Computed values

With the study of adsorption in HSE06+D4 (starting from r2SCAN's structures), we obtain for the (001) surface of ThCr2Si2-type BaRh2As2 [I4/mmm] a HSE06+D4 adsorption energy of hydrogen of 0.43 eV, an E$_{ads}$ of CO (HSE06+D4) of -0.67 eV and a difference in adsorption energies (H minus CO) at the HSE06-D4 level of 1.10 eV. With the study of adsorption in HSE06+D4 (starting from r2SCAN's structures), we obtain for the (001) surface of Zr23S32 [P1] (remark: on one of two sides that nearly tie) a HSE06+D4 adsorption energy of hydrogen of 0.07 eV. With the study of adsorption in HSE06+D4 (starting from r2SCAN's structures), we obtain for Ni$_{14}$ZnSi (111) [I4/mmm, #139] a HSE06+D4 adsorption energy of hydrogen of -0.84 eV, a HSE06+D4 adsorption energy of sulfur of -2.096 eV and an E$_{ads}$(H) − E$_{ads}$(S) (HSE06+D4) of 1.25 eV. With the study of adsorption in HSE06+D4 (starting from r2SCAN's structures), we obtain for Zr$_{2}$TiN (103) [Immm, #71] a HSE06+D4 adsorption energy of hydrogen of -1.21 eV. With the study of adsorption in HSE06+D4 (starting from r2SCAN's structures), we obtain for A15 Nb$_{3}$Te (110) a HSE06+D4 adsorption energy of hydrogen of -0.92 eV, a HSE06+D4 adsorption energy of nitrogen of -2.20 eV and an E$_{ads}$(H) − E$_{ads}$(N) (HSE06+D4) of 1.28 eV. Calculations on the (110) surface of HfTiN2 [P4/mmm] with the study of adsorption in HSE06+D4 (starting from r2SCAN's structures) yield a HSE06+D4 adsorption energy of hydrogen of -0.42 eV. With the study of adsorption in HSE06+D4 (starting from r2SCAN's structures), we obtain for Li$_{2}$Cd$_{3}$O$_{4}$ (0001) [R$\bar{3}$m, #166] (remark: at this coverage) a HSE06+D4 adsorption energy of hydrogen of 0.19 eV. With the study of adsorption in HSE06+D4 (starting from r2SCAN+rVV10's structures), we obtain for AgCd$_{2}$InSe$_{4}$ (102) [I$\bar{4}$2m, #121] (slab: large) (remark: at this coverage) a HSE06+D4 adsorption energy of hydrogen of 0.82 eV. Calculations on Zr$_{2}$GaC (0001) [P6$_{3}$/mmc, #194] with the study of adsorption in HSE06+D4 (starting from r2SCAN's structures) yield a HSE06+D4 adsorption energy of hydrogen of -1.689 eV. Calculations on Cu$_{3}$GeS$_{4}$ (102) [I$\bar{4}$2m, #121] with the study of adsorption in HSE06+D4 (starting from r2SCAN's structures) yield a HSE06+D4 adsorption energy of hydrogen of -1.09 eV, a HSE06+D4 adsorption energy of sulfur of 0.02 eV and an E$_{ads}$(H) − E$_{ads}$(S) (HSE06+D4) of -1.10 eV. With the study of adsorption in HSE06+D4 (starting from r2SCAN's structures), we obtain for ZrNbW (011) [Imma, #74] a HSE06+D4 adsorption energy of hydrogen of -1.35 eV. With the study of adsorption in HSE06+D4 (starting from r2SCAN+rVV10's structures), we obtain for the (110) surface of Ca5Al2Sb6 [Pbam] (slab: large) a HSE06+D4 adsorption energy of hydrogen of -0.52 eV.